Simulation summary

When SnSi3Ge3C in Cm is calculated with HISS, the energy of mixing from SnSi6C and SnGe6C in the Cm structure is 29.87 meV/atom.